Simulation summary

optB86b-vdW predicts that a thin (100)-oriented layer of InPt4 (about 9 Å thick ({310} on the underlying cubic axes), with Ir for the outermost Pt) has a density of states within about 0.2 eV of the Fermi level of 1.316 states/eV per atom. PBEsol gives a (100) slab of Y2La2Ge2O in I4/mmm, tetragonal (4.5 Å film) a surface energy of 1.02 J/m2.